Computed values

r2SCAN+rVV10 run on monoclinic In1 Sn1 Te3 in C2/m finished: resistivity times mean free path along worst axis = 130 ×10⁻¹⁶ Ω m²
r²SCAN run on monoclinic K4 O5 Rb2 Zn2 in C2/m finished: energy above hull = 0.0 meV/atom, cohesive energy = 3.11 eV/atom, density = 3.39 g/cm³
r²SCAN run on hexagonal Nd1 Pd1 Sb1 in P63/mmc finished: energy of formation = -1.2 eV/atom
r²SCAN run on rhombohedral Al1 Ba2 Pt6 Si1 in R-3m finished: interband ε2 (3 eV) = 12, interband ε2 (5 eV) = 5.4
r²SCAN run on Y6RhAl2 in P-62m finished: energy of formation = -0.4 eV/atom
r2SCAN shifted to the HSE06 gap + SOC run on monoclinic At1 Ba2 H1 O1 in C2/m finished: refractive index at 589 nm (at 21° from a) = 2.06, refractive index at 589 nm (at 49° from c) = 2.10, refractive index at 589 nm (along b) = 2.10
r²SCAN run on tetragonal Cu2 Mo1 Pd3 in P4/mmm finished: volume = 14 Å³/atom
HSE06 run on SrCaMnTiO6 in P21 finished: sizes of the largest moments within atomic spheres (Mn) = 2.56 μB